r2SCAN gives CeS2 [Pnma] a real part of the relative permittivity at 633 nm of 9.9 and an absorptive part ε_2 of the complex permittivity for 633 nm light of 1.0.
r2SCAN gives ZnVO(AsO4) [Pnma, #62] a magnetization M of 0.00 μB/atom.
r2SCAN gives Co3Ni2 [P4/mmm] a ρλ along the worst axis of 11.4 ×10⁻¹⁶ Ω m² and a current spin polarization of 61 %.
r2SCAN predicts that YInWO6 [P4_2nm, #102] has a m* of holes parallel to the (001) plane of 2.5 m_e and a hole effective mass along c of 2.5 m_e.
r2SCAN predicts that La2Co3PtAs4 [P-4m2, #115] has a density of states at the Fermi energy including spin-orbit interaction of 0.38 per eV per atom.
r2SCAN gives SrScPt2Al [I-4m2] an abs. cross section per particle volume (small sphere in water, 400–700 nm) of 21 μm²/μm³ and an abs. cross section per particle volume (small sphere in water, 700–1350 nm) of 8.0 μm²/μm³.
r2SCAN+U predicts that Rb2GaCrF6 [Fm-3m, #225] has a calculated minimum direct band gap of 3.54 eV.
r2SCAN gives ScNiPtSn [F-43m, #216] an average QTAIM atomic volume of Sc of 10.1 Å^3, an average QTAIM atomic volume of Ni of 14.9 Å^3, an average QTAIM atomic volume of Pt of 22.8 Å^3 and an average QTAIM atomic volume of Sn of 18.1 Å^3.
r2SCAN predicts that Ba2Zn3Al2 [C2/m] has an unscreened intraband plasma energy of 3.82 eV, a lowest principal unscreened plasma frequency of 3.19 eV, a ħω of the lowest plasmon of 10.36 eV, a localized surface plasmon resonance quality factor −ε_1/ε_2 at 633 nm of 0.31, an opaque-surface solar absorptance α_sol of 38 % and a luminous transmittance T_lum for a 10 nm thin film of 26 %.
r2SCAN+rVV10 predicts that K4LaNp3S8 [R-3m, #166] has an average QTAIM atomic volume of K of 21.1 Å^3, an average QTAIM atomic volume of La of 21.1 Å^3, an average QTAIM atomic volume of Np of 21.5 Å^3 and an average QTAIM atomic volume of S of 33.6 Å^3.
r2SCAN+rVV10 predicts that La2Ir2Te [P6_3/mmc, #194] has a R(450 nm) of 50 %, a R(550 nm) of 46 %, a R(633 nm) of 48 % and a R(650 nm) of 47 %.
r2SCAN+rVV10 predicts that Cs2AgCl5 [I4mm, #107] has a first-neighbor distance r(Ag–Cl) of 2.35 Å and a first-neighbor distance r(Cs–Cl) of 3.53 Å.